First-principles data

amorphous oxide of Ga and Zn in the atomic ratio 1:1, O atom (bonded to 4 Zn; 2.88 Å from the defect) at an O vacancy holding one H (charge -1; as H on metal; the missing O was bonded to 2 Ga and 2 Zn; nearest metals Ga at 1.1 Å, Ga at 1.7 Å, Zn at 2.3 Å, Zn at 2.4 Å and Zn at 3.5 Å) by LAK on r²SCAN geometries (remark: such values missed their lab check; a learned potential made the glass; metals trap two of the electrons; the sign means little, as η is near 1) => C_Q(¹⁷O) 2.71 MHz
amorphous In-Ga oxide (In:Ga = 3:1), O atom (of a hydroxyl; neighbours In at 2.14 Å (which has 6 O), In at 2.24 Å (6 O); H at 0.982 Å; 0.98 Å from the defect) at interstitial H (charge -1; as a hydroxyl; nearest metals In at 2.6 Å, In at 2.6 Å, In at 2.7 Å, In at 2.7 Å and In at 3.1 Å) by r²SCAN (remark: such values missed their lab check; a learned potential made the glass; metals trap two of the electrons, and in HSE06 such forms are almost never as stable as charge +1; includes a lasting rearrangement of the glass) => C_Q(¹⁷O) 5.93 MHz, asymmetry η$_Q$ of the quadrupole coupling tensor 0.71
amorphous oxide of In and Zn in the atomic ratio 5:1, O atom (bonded to 4 In at 2.17 to 2.24 Å), defect-free, quenched sample 3 by LAK on r²SCAN geometries (remark: such values missed their lab check; a learned potential made the glass) => C_Q(¹⁷O) 1.58 MHz
amorphous oxide of In and Zn in the atomic ratio 2:1, O atom (bonded to 2 In and 2 Zn; 3.78 Å from the defect) at an O vacancy (charge +2; the missing O was bonded to 2 In and 1 Zn; nearest metals In at 2.4 Å, Zn at 2.6 Å, In at 2.8 Å, In at 3.0 Å and In at 3.1 Å) by LAK on r²SCAN geometries (remark: such values missed their lab check; a learned potential made the glass) => C_Q(¹⁷O) 2.07 MHz
amorphous In-Ga-Zn oxide (In:Ga:Zn = 1:3:2), O atom (bonded to 1 In and 2 Ga; 2.62 Å from the defect) at interstitial H (charge -1; as H on metal; nearest metals In at 1.8 Å, In at 2.3 Å, Ga at 2.4 Å, Ga at 2.7 Å and Ga at 3.1 Å) by r²SCAN (remark: such values missed their lab check; a learned potential made the glass; usually not the lowest form at this charge; includes a lasting rearrangement of the glass) => C_Q(¹⁷O) -5.86 MHz, asymmetry η$_Q$ of the quadrupole coupling tensor 0.68
amorphous In-Ga-Zn oxide (In:Ga:Zn = 2:1:3), O atom (bonded to 1 In and 3 Zn; 2.91 Å from the defect) at an O vacancy holding one H (charge +1; as H on metal; the missing O was bonded to 1 In, 1 Ga and 2 Zn; nearest metals Zn at 1.8 Å, Zn at 1.9 Å, In at 2.2 Å, Ga at 2.3 Å and Zn at 3.4 Å) by HSE06 on r²SCAN geometries (remark: such values missed their lab check; a learned potential made the glass) => C_Q(¹⁷O) 3.24 MHz
amorphous phase of In-Ga-Zn-O with 1:4:1 cation stoichiometry, O atom (bonded to 1 In and 2 Ga; 3.57 Å from the defect) at an O vacancy (charge 0; the missing O was bonded to 1 In and 2 Ga; nearest metals Ga at 1.3 Å, In at 1.9 Å, Ga at 2.0 Å, Zn at 3.3 Å and Ga at 3.4 Å) by HSE06 on r²SCAN geometries (remark: such values missed their lab check; a learned potential made the glass) => C_Q(¹⁷O) 5.40 MHz
amorphous Ga-Zn oxide (Ga:Zn = 2:1), O atom (bonded to 2 Ga and 1 Zn at 1.87 to 2.02 Å) (the higher in coupling of 2 such), defect-free, quenched sample 8 by LAK on r²SCAN geometries (remark: such values missed their lab check; a learned potential made the glass) => C_Q(¹⁷O) 5.87 MHz
amorphous InGaZnO$_4$ (a-InGaZnO$_4$), O atom (bonded to 1 In, 1 Ga and 1 Zn; 3.55 Å from the defect) at an O vacancy holding one H (charge -1; as H on metal; the missing O was bonded to 2 In and 2 Zn; nearest metals Zn at 1.8 Å, Zn at 2.0 Å, In at 2.1 Å, In at 2.6 Å and Zn at 3.8 Å) by HSE06 on r²SCAN geometries (remark: such values missed their lab check; a learned potential made the glass; it may ionize in a larger cell; metals trap two of the electrons, and in HSE06 such forms are almost never as stable as charge +1; the sign means little, as η is near 1) => C_Q(¹⁷O) -4.49 MHz
amorphous oxide of In and Ga in the atomic ratio 2:1, O atom (bonded to 2 In and 1 Ga; to 3 In and 1 Ga without the defect; 3.93 Å from the defect) at an O vacancy holding one H (charge -1; as H on metal; the missing O was bonded to 2 In and 2 Ga; nearest metals In at 1.9 Å, Ga at 1.9 Å, Ga at 2.1 Å, In at 2.6 Å and Ga at 3.5 Å) by r²SCAN (remark: such values missed their lab check; a learned potential made the glass; metals trap two of the electrons, and in HSE06 such forms are almost never as stable as charge +1) => C_Q(¹⁷O) 3.06 MHz, asymmetry η$_Q$ of the quadrupole coupling tensor 0.55
amorphous phase of In-Ga-Zn-O with 10:1:1 cation stoichiometry, O atom (bonded to 3 In at 2.11 to 2.27 Å), defect-free, quenched sample 7 by LAK on r²SCAN geometries (remark: such values missed their lab check; a learned potential made the glass) => C_Q(¹⁷O) -2.93 MHz
amorphous phase of In-Ga-Zn-O with 2:3:1 cation stoichiometry, O atom (bonded to 1 In and 2 Ga; 2.88 Å from the defect) at an O vacancy holding two H (charge 0; as two H on metals; the missing O was bonded to 1 In and 2 Ga; nearest metals Ga at 2.0 Å, In at 2.1 Å, Ga at 2.5 Å, In at 3.0 Å and Ga at 3.4 Å) by LAK on r²SCAN geometries (remark: such values missed their lab check; a learned potential made the glass) => C_Q(¹⁷O) 4.25 MHz
amorphous oxide of Ga and Zn in the atomic ratio 5:1, O atom (bonded to 3 Ga and 1 Zn at 1.92 to 2.25 Å), defect-free, quenched sample 4 by r²SCAN with semicore states (remark: such values missed their lab check; a learned potential made the glass) => C_Q(¹⁷O) -2.63 MHz
amorphous phase of In-Ga-Zn-O with 3:2:1 cation stoichiometry, O atom (bonded to 2 In, 1 Ga and 1 Zn at 1.82 to 2.52 Å), defect-free, quenched sample 7 by r²SCAN with semicore states (remark: such values missed their lab check; a learned potential made the glass) => C_Q(¹⁷O) -3.02 MHz
amorphous In-Zn oxide (In:Zn = 1:3), O atom (bonded to 2 In and 2 Zn; 3.93 Å from the defect) at an O vacancy holding one H (charge -1; as H on metal; the missing O was bonded to 3 In and 1 Zn; nearest metals In at 1.6 Å, In at 2.0 Å, Zn at 2.3 Å, In at 2.7 Å and In at 3.6 Å) by LAK on r²SCAN geometries (remark: such values missed their lab check; a learned potential made the glass; it may ionize in a larger cell; metals trap two of the electrons, and in HSE06 such forms are almost never as stable as charge +1) => C_Q(¹⁷O) 2.74 MHz
amorphous Ga-Zn oxide (Ga:Zn = 1:2), O atom (bonded to 1 Ga and 3 Zn at 1.88 to 2.17 Å), defect-free, quenched sample 5 by r²SCAN with semicore states (remark: such values missed their lab check; a learned potential made the glass) => C_Q(¹⁷O) 1.88 MHz